DFT results

[PET-OMAD-S (machine-learned potential)] Mg5Zn4Al4 in No. 87: lowest optical phonon frequency at Γ (imaginary shown as negative) = 79.90 cm⁻¹
[HSE06 hybrid DFT] MgScZn3 in Cmcm, (001) surface, 8.7 Å film (remark: doubtful: it includes the strain energy of another functional's geometry): surface energy = 1.29 J m⁻²
[DFT (PBEsol)] UOs2Si2 in C2/m, neutral Os vacancy, 30-atom cell: mean outward relaxation of the nearest neighbours around the defect = -0.271 Å, maximum change in position of a host atom = 0.272 Å
[r2SCAN+SOC] BaCaSb in No. 129, neutral Sb vacancy (VSb), supercell size: 24 atoms, reference: pure elements (remark: doubtful: it includes the strain energy of another functional's geometry): formation enthalpy = 3.92 eV
[SevenNet-l3i5 (machine-learned potential)] Al5PAsSb3 in R3m, Si substituting for Al (next to 3 P and 1 Sb), 1 in 20: substitution energy = 1.43 eV
[optB88-vdW] Ba2SrAg2 in No. 127, neutral Ba on the Sr site (BaSr), 30 atoms per supercell: density of states within about 0.4 eV of the Fermi energy = 0.793 states/eV per atom
[HSE06 hybrid DFT] Cd2HgSe2Te in No. 8, P-for-Se substitution (PSe) (site 3 of 4), substitution level 1/12: calculated largest energy gap near the Fermi level = 0.768 eV, calculated E_gap (HOMO-LUMO) = 0.000 eV
[DFT (PBEsol)] AuCu3(100) slab in No. 139, film thickness 7.4 Å (remark: doubtful): density of states within about 0.2 eV of the Fermi energy = 0.324 states/eV per atom